First-principles data

formula & space group & measured & method & remark & Pugh's ductility index (B/G) & longitudinal sound velocity [km/s] & transverse acoustic velocity [km/s] & mean sound speed [km/s] & Debye temperature [K] & minimum lattice thermal conductivity κ_min [W m⁻¹ K⁻¹] \\
\hline
calcium nickel phosphide (CaNi6P4) & P-6m2, hexagonal & - & r²SCAN & metallic, and in good metals electrons carry most of the heat & 2.51 & 6.44 & 3.28 & 3.68 & 476 & 1.4 \\
BaGa2Ge2O8 & C2/c & - & r²SCAN & - & 2.76 & 4.95 & 2.45 & 2.75 & 326 & 0.87 \\
Zr-Ti-Cu compound Zr3TiCu2 & P4mm, tetragonal & - & r²SCAN & metallic, and in good metals electrons carry most of the heat & 2.39 & 5.18 & 2.68 & 3.00 & 340 & 0.85 \\
AsBiSe3 & R3m, rhombohedral & - & r2SCAN+rVV10 & - & 1.83 & 3.09 & 1.74 & 1.93 & 194 & 0.42 \\
Y-Au-Ga compound YAuGa & P6_3/mmc, hexagonal & - & r²SCAN & metallic, and in good metals electrons carry most of the heat & 1.82 & 4.20 & 2.37 & 2.63 & 285 & 0.66 \\
silver aluminum telluride (Ag2AlTe3) & Cc, monoclinic & - & r2SCAN+rVV10 & metallic, and in good metals electrons carry most of the heat & 6.30 & 3.24 & 1.17 & 1.33 & 127 & 0.32 \\
barium holmium niobium oxide (Ba2HoNbO6) & Fm-3m, cubic & - & r²SCAN & - & 1.72 & 6.25 & 3.58 & 3.97 & 480 & 1.2 \\
C8H22Br2Si3 & C2/c, monoclinic & - & r2SCAN+rVV10 & - & 1.94 & 3.03 & 1.67 & 1.86 & 252 & 0.73 \\
La-Au-Zn compound LaAu3Zn2 & Cmcm, orthorhombic & - & r²SCAN & metallic, and in good metals electrons carry most of the heat & 5.54 & 3.00 & 1.14 & 1.30 & 142 & 0.40 \\
WO3 & P21/c & WO3 (phase not stated): Debye temperature 380 K (1 to 55 K, calorimetric, heat capacity) & r²SCAN & - & 1.27 & 4.55 & 2.82 & 3.11 & 387 & 0.99 \\
hafnium gallium antimonide (Hf5GaSb3) & P6_3/mcm, hexagonal & - & r²SCAN & metallic, and in good metals electrons carry most of the heat & 1.74 & 4.34 & 2.48 & 2.75 & 300 & 0.69 \\
Co-Ir compound CoIr5 & Cmmm, orthorhombic & - & r²SCAN & metallic, and in good metals electrons carry most of the heat & 1.65 & 5.45 & 3.16 & 3.50 & 435 & 1.1 \\
gold tin antimonide (Au5Sn4Sb) & R-3m, rhombohedral & - & r²SCAN & metallic, and in good metals electrons carry most of the heat & 5.87 & 3.00 & 1.12 & 1.27 & 133 & 0.36 \\
Y-Mg-Cu-Sn compound Y3Mg3CuSn2 & P-62m, hexagonal & - & r²SCAN & metallic, and in good metals electrons carry most of the heat & 1.53 & 4.95 & 2.93 & 3.25 & 336 & 0.73 \\
dellaite (Ca6H2O13Si3) & - & - & r²SCAN & - & 1.93 & 7.25 & 4.01 & 4.47 & 575 & 1.6 \\
barium hafnium tantalum oxide (Ba3HfTa4O15) & Pc, monoclinic & - & r²SCAN & - & 1.90 & 5.90 & 3.28 & 3.65 & 451 & 1.2 \\